At the r2SCAN meta-GGA level, orthorhombic VWNi4 (space group Pmmm) shows a density ρ of 11.16 g/cc, an atomization energy per atom of 5.33 eV atom⁻¹ and a DOS at the Fermi level of 0.659 per eV per atom. According to r2SCAN+rVV10, tetragonal CdAs2 (space group I4122) has a density ρ of 5.83 g/cc, an energy above the convex hull of competing phases of -25 meV/atom and an atomization energy per atom of 2.62 eV atom⁻¹. Measurements on CdAs2 (I4122) find a density of 5.88 g/cm³ (tetragonal). According to r2SCAN+U, monoclinic KBiFe2O5 has a density ρ of 5.39 g/cc and an energy above the convex hull of competing phases of -13 meV/atom. According to r2SCAN meta-GGA, cubic CaCdSn (space group F-43m) has a density ρ of 5.36 g/cc, an atomization energy per atom of 2.63 eV atom⁻¹ and a DOS at the Fermi level of 0.09 per eV per atom. According to DFT (PBE), DyRhIn (space group P-62m) has a density ρ of 9.83 g/cc, an energy above the convex hull of competing phases of -29 meV/atom and a DOS at the Fermi level of 0.65 per eV per atom. At the r2SCAN+rVV10 level, hexagonal RbScBr3 (space group P63/mmc) shows a density ρ of 3.99 g/cc, an energy above the convex hull of competing phases of 3 meV/atom, an atomization energy per atom of 3.76 eV atom⁻¹ and a DOS at the Fermi level of 0.39 per eV per atom. According to r2SCAN meta-GGA, tetragonal FeAl2O4 (space group I41/amd) has a density ρ of 4.29 g/cc and an atomization energy per atom of 6.04 eV atom⁻¹. Measurements on FeAl2O4 (cubic, Fd-3m) find a density of 4.35 g/cm³ (theoretical density). At the r2SCAN meta-GGA level, hexagonal Ca6Lu3Ir (space group P63/mmc) shows a density ρ of 4.44 g/cc, an energy above the convex hull of competing phases of 94 meV/atom, an atomization energy per atom of 3.43 eV atom⁻¹ and a DOS at the Fermi level of 0.76 per eV per atom. According to r2SCAN+rVV10, tetragonal KPb2I5 (space group I4/mcm) has a density ρ of 5.96 g/cc, an energy above the convex hull of competing phases of 8 meV/atom and an atomization energy per atom of 2.77 eV atom⁻¹. According to DFT (PBE), tetragonal ErBi2O4Br (space group P4/mmm) has a density ρ of 8.53 g/cc and an energy above the convex hull of competing phases of -45 meV/atom. At the r2SCAN meta-GGA level, CaZr3Co2Si4 (space group Cm) shows a density ρ of 5.42 g/cc, an energy above the convex hull of competing phases of 93 meV/atom, an atomization energy per atom of 5.45 eV atom⁻¹ and a DOS at the Fermi level of 0.47 per eV per atom. According to r2SCAN meta-GGA, tetragonal YGa (space group I41/amd) has a density ρ of 5.53 g/cc, an energy above the convex hull of competing phases of 5 meV/atom, an atomization energy per atom of 4.24 eV atom⁻¹ and a DOS at the Fermi level of 0.51 per eV per atom. At the r2SCAN+rVV10 level, orthorhombic Li2Ba2ZnAs4 (space group Ibam) shows a density ρ of 5.13 g/cc, an energy above the convex hull of competing phases of 44 meV/atom and an atomization energy per atom of 3.34 eV atom⁻¹. According to DFT (PBE), orthorhombic EuBiO2I (space group Cmcm) has a density ρ of 7.44 g/cc, an energy above the convex hull of competing phases of 30 meV/atom, an atomization energy per atom of 4.21 eV atom⁻¹ and a DOS at the Fermi level of 0.45 per eV per atom. According to r2SCAN meta-GGA, CsMn2N2 (space group I4/mmm) has a density ρ of 5.26 g/cc, an atomization energy per atom of 3.79 eV atom⁻¹ and a DOS at the Fermi level of 0.902 per eV per atom. According to DFT (PBE), tetragonal UNSe (space group P4/nmm) has a density ρ of 10.70 g/cc, an energy above the convex hull of competing phases of -142 meV/atom, an atomization energy per atom of 6.12 eV atom⁻¹ and a DOS at the Fermi level of 1.57 per eV per atom.